First-principles data

r²SCAN+rVV10 run on P63/mmc InGaO3(0001) on Pnma LaFeO3(110) finished: ideal work of separation (W_sep) = 1.78 J/m^2, minimum atom–atom distance between film and substrate = 1.82 Å, interfacial dipole = 0.715 eV
DFT (r2SCAN) run on AuZr on amorphous Al2O3 (remark: a learned potential made the glass) finished: Φm of the separated electrode = 3.66 eV, unrelaxed work of separation = 2.01 J/m^2
r²SCAN+rVV10 with HSE06 band edges run on ZrGe2(021) [Cmcm]/Ge2Sb2Te5(0001) [P-3m1] (remark: this method failed a lab check: a barrier's change between two metals on one substrate) finished: barrier height ΦBn = 0.0822 eV, barrier height ΦBp = 0.251 eV
r²SCAN+rVV10 with HSE06 band edges run on Lu(10-10) [P63/mmc]/ZrO2(001) [P42/nmc], coincidence cell 2 (remark: this method failed a lab check: a barrier's change between two metals on one substrate) finished: barrier height ΦBn = 1.07 eV, barrier height ΦBp = 4.62 eV